Calculated properties

amorphous InGaZnO4 of low density (4.75 g/cm³), nearest metal to an H on metal at an O vacancy holding one H (charge +1) | LAK ΔSCF on r2SCAN geometries (remark: not checked against measurements; a learned potential made the glass; some sites include a lasting rearrangement of the glass) | 1σ of the Ga 2p CLS (N = 12 sites with Ga as that atom): 0.29 eV | 1σ of the In 3d CLS (N = 7 sites with In as that atom): 0.22 eV
a-InGaZnO (In:Ga:Zn = 2:1:1), nearest metal to an H on metal at interstitial H (charge -1) | r2SCAN ΔSCF (remark: not checked against measurements; a learned potential made the glass; some sites include a lasting rearrangement of the glass; most sites probably have a lower form) | 1σ of the Ga 2p CLS (N = 7 sites with Ga as that atom): 0.20 eV | 1σ of the In 3d CLS (N = 10 sites with In as that atom): 0.24 eV | 1σ of the Zn 2p CLS (N = 10 sites with Zn as that atom): 0.21 eV
amorphous In-Ga-Zn oxide (In:Ga:Zn = 1:2:1), metal with a share of the trapped electrons at interstitial H (charge -1; with two electrons trapped on metals) | LAK ΔSCF on r2SCAN geometries (remark: not checked against measurements; a learned potential made the glass; some sites may ionize in a larger cell; most sites include a lasting rearrangement of the glass; most sites are probably less stable than at charge +1) | 1σ of the Ga 2p CLS (N = 8 sites with Ga as that atom): 0.33 eV | 1σ of the In 3d CLS (N = 14 sites with In as that atom): 0.31 eV
amorphous ternary oxide containing indium and gallium in a mole ratio of 2 to 1, metal atom (of those within 4 Å) whose 1s level changes most at an O vacancy (charge +2) | LAK ΔSCF on r2SCAN geometries (remark: not checked against measurements; a learned potential made the glass; some sites aren't minima in HSE06; some sites include a lasting rearrangement of the glass) | 1σ of the Ga 2p CLS (N = 4 sites with Ga as that atom): 0.36 eV
amorphous ternary oxide containing gallium and zinc in a mole ratio of 1 to 2, metal with a share of the trapped electrons at interstitial H (charge -1; with two electrons trapped on metals) | r2SCAN ΔSCF (remark: not checked against measurements; a learned potential made the glass; some sites may ionize in a larger cell; some sites include a lasting rearrangement of the glass; most sites are probably less stable than at charge +1) | 1σ of the Ga 2p CLS (N = 5 sites with Ga as that atom): 0.24 eV | 1σ of the Zn 2p CLS (N = 9 sites with Zn as that atom): 0.26 eV
amorphous Ga2O3, nearest metal to an H on metal at an O vacancy holding one H (charge +1) | LAK ΔSCF on r2SCAN geometries (remark: not checked against measurements; a learned potential made the glass; some sites include a lasting rearrangement of the glass) | 1σ of the Ga 2p CLS (N = 12 sites with Ga as that atom): 0.26 eV
a-InGaZnO (In:Ga:Zn = 1:3:2), nearest metal to an H on metal at an O vacancy holding two H (charge +2) | HSE06 ΔSCF on r2SCAN geometries (remark: not checked against measurements; a learned potential made the glass; some sites include a lasting rearrangement of the glass) | 1σ of the Ga 2p CLS (N = 6 sites with Ga as that atom): 0.48 eV